* amorphous HfO2 with 6.7 OH per 100 Å² of surface, reaction O-H* + ZnEt2 → O-ZnEt* + C2H6 (ZnEt2 = diethylzinc) at a full inhibitor layer of aniline (bound by aniline + OH* → C6H6N* + H2O; 4.2 per nm²), less one molecule per cell,, lateral cell area 1.19 nm², under 10 Pa of gas: transition-state theory on ωB97M-V//r2SCAN+rVV10 (remark: not checked against measurements; one patch of a glass that a learned potential made; with estimated vibrations) log10 of net reaction events per site per second at 150 °C, disregarding competing reactions 1.4, log10 of net reaction events per site per second at 250 °C, disregarding competing reactions 0.9, log10 of net reaction events per site per second at 350 °C, disregarding competing reactions 0.5
* amorphous SiO2 with 4.1 OH per 100 Å² of surface, reaction [C4H9O3P]H* + Ru(EtCp)(dmpd) → [C4H9O3P]Ru(EtCp)* + Hdmpd (Ru(EtCp)(dmpd) = (2,4-dimethylpentadienyl)(ethylcyclopentadienyl)ruthenium) at a full inhibitor layer of butylphosphonic acid (bound by BuPO3H2 + OH* → PC4H10O3* + H2O; 3.4 per nm²), lateral cell area 1.45 nm², under 10 Pa of gas: transition-state theory on optB88-vdW//r2SCAN+rVV10 (remark: not checked against measurements; a higher saddle may lie on the way; an unconfirmed saddle; one patch of a glass that a learned potential made; the separated products may be too high; the slab has a lower form; with estimated vibrations) log10 of net reaction events per site per second at 250 °C, disregarding competing reactions -5.9, log10 of net reaction events per site per second at 350 °C, disregarding competing reactions -5.0
* bare TiN(100), reaction Hf(MeCp)2Me2 → Hf(MeCp)2Me* + Me* (Hf(MeCp)2Me2 = dimethylbis(methylcyclopentadienyl)hafnium), 1.78 nm² cell, gas at 10 Pa: transition-state theory on optB88-vdW//r2SCAN+rVV10 (remark: r2SCAN+rVV10 missed its lab check on sticking probabilities; from a constrained structure, not a true saddle; its electronic state is in doubt; the product can fall back, so it assumes a further step that takes 1 s; with estimated vibrations) log10 of net reaction events per site per second at 150 °C, disregarding competing reactions -6.3, log10 of net reaction events per site per second at 250 °C, disregarding competing reactions -8.0, log10 of net reaction events per site per second at 350 °C, disregarding competing reactions -9.2, log10 of net reaction events per site per second at 450 °C, disregarding competing reactions -10.1